First-principles data

β-Si3N4(0001) with 6.0 OH and 6.0 NH per nm², band of the symmetric Hf-Cl stretch of Cl bonded to Hf (one mode per cell) at the reacting site after the step O-H* + HfCl4 → O-HfCl3* + HCl, 1.5 nm² cell / PBEsol (remark: not checked against measurements; the product may have lower forms; less sure, as it couples to atoms that were held) / infrared intensity (per cell, field normal to the surface): 5.6 km/mol
gaseous VO2(OH), name: hydroxodioxovanadium / G0W0@ωB97X-D3(BJ)//ωB97X-D3(BJ) (remark: not checked against measurements) / binding energy of occupied level 1 (counted from the highest, with levels of like energy grouped): 11.4 eV / binding energy of occupied level 2 (counted from the highest, with levels of like energy grouped): 12.2 eV / binding energy of occupied level 3 (counted from the highest, with levels of like energy grouped): 12.5 eV / binding energy of occupied level 4 (counted from the highest, with levels of like energy grouped): 13.1 eV / binding energy of occupied level 5 (counted from the highest, with levels of like energy grouped): 13.5 eV / binding energy of occupied level 6 (counted from the highest, with levels of like energy grouped): 14.0 eV
amorphous In-Ga-Zn-O (In:Ga:Zn = 3:1:1), In atom (bonded to 5 O and 1 H; to 5 O without the defect; 1.98 Å from the defect) at interstitial H (charge -1; as H on metal; nearest metals Zn at 1.6 Å, In at 2.0 Å, In at 2.7 Å, Ga at 3.1 Å and In at 3.4 Å) / r2SCAN (remark: not checked against measurements; a learned potential made the glass; usually not the lowest form at this charge; without the cell's charged background, about 0.2 eV higher per unit of positive charge; with the core hole its sign may differ) / initial-state In 1s binding-energy shift (relative to its element's mean in the defect-free film): -0.19 eV / initial-state In 1s binding-energy shift (relative to the same atom without the defect): -0.12 eV
aqueous cleavage of the Si-O bond of Si(CH=CH2)(CH3)2-OSiH3 (a cluster model of a silylated oxide or low-k film) by water (helped by H3PO4), 3 additional explicit H₂O, etchant at 1 mol L⁻¹, associative reaction path / r2SCAN-D4/SMD//B3LYP-D4 (remark: this method missed its lab check) / Gibbs energy barrier at 25 °C (largest rise from the reactants or any minimum reached first): 105.6 kJ/mol / log10 of the Eyring rate per bond in s⁻¹ (25 °C, 1 mol/L of etchant): -5.7
uncovered (100) face of Si0.5Ge0.5, reconstructed into asymmetric dimers with primitive (2×2) periodicity, Si atom (in ClH2Si; bonded to 2 H and Cl, and to Ge of the surface) of reacted SiH2Cl2 (split into ClH2Si (on Ge) and Cl (on Si)), adsorption density 0.82 nm⁻² / PBEsol ΔSCF on r2SCAN+rVV10 geometries (remark: not checked against measurements; one random arrangement of the alloy; other products may be lower) / core-level Si 2p3/2 binding-energy shift (relative to Si bonded to 2 H and 2 Cl in gaseous SiH2Cl2): -2.91 eV
reaction SiH3Cl* → SiH3* + Cl* on Si-terminated C54-TiSi2(111) precovered with 3.9 (Cp) per nm², cell cross-section 1.82 nm^2 / harmonic transition-state theory on optB88-vdW//rev-vdW-DF2 (remark: the same calculation in rev-vdW-DF2 missed its lab check on clean surfaces' barriers; the layer has a lower arrangement that the search missed; the surface itself rearranges; DFT didn't follow the whole path) / log10 of the forward rate constant in s⁻¹ (200 °C): -0.5 / log10 of the forward rate constant in s⁻¹ (300 °C): 1.5 / log10 of the forward rate constant in s⁻¹ (400 °C): 2.9 / log10 of the reaction probability per collision from the gas (300 °C, if the layer doesn't block it): -9.8
cubic diamond (C), Ba on a lattice site, defects of charge -2 at 1 × 10²⁰ cm⁻³, no scattering by free electrons or holes / HSE06 (partly with r2SCAN force constants) + T-matrix and Boltzmann transport (remark: the same calculation in r2SCAN missed its lab check on dopants that give free carriers; from a small supercell, whose images affect the defect strongly) / lattice thermal conductivity at 300 K (with only the defect's mass change): 549 W/(m K) / lattice thermal conductivity at 300 K (with only the defect's force-constant change): 654 W/(m K)
monoclinic HfO2, pair made of Nb on the Hf site and N at an interstitial site, ground-state configuration in each charge state / DD-r2SCAN (remark: the pair may not be bound; the supercell may bias an open shell's anisotropy; not checked against measurements) / slope of the formation energy with tensile biaxial strain in the (001) plane (charge +3, Fermi level at the valence band top): -21 meV/% / slope of the formation energy with tensile strain under uniaxial stress along [100] (charge +3, Fermi level at the valence band top): 83 meV/%
α-Al2O3, pair made of F on the O site and F on the O site, charge +1, spin 1/2, about C2 symmetry, nucleus: O with 4 Al at 1.85 to 2.00 Å, 3.64 Å from the atom with the most spin / HSE06 (remark: this charge is never the stable one) / principal ¹⁷O hyperfine value (smallest in size): -11.9 MHz / principal ¹⁷O hyperfine value (middle in size): -12.0 MHz / principal ¹⁷O hyperfine value (largest in size): -15.7 MHz / core-polarization part of the isotropic ¹⁷O hyperfine coupling: 0.55 MHz
A-La2O3, pair made of Al on the La site and Ge on the La site, ground-state configuration in each charge state / HSE06 (remark: depends on the cell's size; not checked against measurements) / slope of the formation energy with tensile biaxial strain in the (001) plane (charge -3, Fermi level at the valence band top): -137 meV/% / slope of the formation energy with tensile strain under uniaxial stress along [100] (charge -3, Fermi level at the valence band top, minimum over orientations): -93 meV/% / slope of the formation energy with tensile strain under uniaxial stress along [100] (charge -3, Fermi level at the valence band top, maximum over orientations): 15 meV/%
Ge–H bond cleavage in the germanium cluster model GeH(GeH3)2-H by NH2O⁻ in aqueous solution, 3 additional explicit H₂O, etchant at 1 mol L⁻¹, associative reaction path / PBE0-D3(BJ)/SMD//B3LYP-D4 (remark: this method missed its lab check) / Gibbs energy of the reactant complex relative to the separated reactants (25 °C): 20.1 kJ/mol / Gibbs energy of the intermediate relative to the separated reactants (adduct, 25 °C): 67.8 kJ/mol / Gibbs energy of the second transition state relative to the separated reactants (Ge-H breaks and 2 H transfers, 25 °C): 117.6 kJ/mol / Gibbs energy of the product complex relative to the separated reactants (25 °C): 38.6 kJ/mol
the aqueous conversion of [Ni(C5H7O2)2(H2O)2] (octahedral, triplet, ligand bound by 4 carbonyl O) to [Ni(C5H7O2)2(H2O)] (square pyramidal, triplet, ligand bound by 4 carbonyl O), balanced by liquid water; ligand, in any protonation state: acetylacetonate / r2SCAN-D4/SMD//B3LYP-D4 with no outer waters (remark: not checked against measurements) / standard Gibbs energy change at 25 °C: 17.0 kJ/mol
the gas-phase insertion MoCp2Cl2 + SiCl2 → Mo(SiCl3)Cp2Cl / PW6B95-D3(BJ)//ωB97X-D3(BJ) (remark: the same calculation in ωB97M-V missed its lab check on transition metals' reaction enthalpies) / reaction enthalpy at 298 K: -255.1 kJ/mol
non-crystalline TiSi2O6, reaction Si-O + H2O → Si-OH + H-O of one molecule with one Si-O bond, transition state for attack on a representative 1.61 Å Si–O bond, attacked Si coordinated by 4 O, leaving O by 2 Si at 134° to that bond / r2SCAN+rVV10 (remark: a learned potential made the glass; other bonds change too; the attacked bond doesn't fully break) / Bader charge of the attacked Si: 3.23 e / Bader charge of the leaving O: -1.52 e / Bader charge of the molecule's O: -1.30 e / Bader charge of the transferred H: 0.68 e
tetragonal (P42/nmc) Hf0.5Zr0.5O2:Y,H with Y at a cation-site fraction of 6.25% and H at an anion-site fraction of 3.12%, relaxed lattice parameters and positions (zero stress), one Hf15Zr15Y2O62H2 SQS, no configurational averaging / HSE06 on r2SCAN+rVV10 geometries (remark: the same calculation in r2SCAN+rVV10 missed its lab check) / energy relative to the polar Pca21 phase: 42.1 meV per formula unit
amorphous InGaO_x (In/Ga = 1/5), In atom (bonded to 6 O at 2.16 to 2.25 Å), quenched sample no. 4, free of defects / r2SCAN with semicore states (remark: such values missed their lab check, which had only other elements; a learned potential made the glass) / quadrupole coupling C_Q of ¹¹⁵In: -134 MHz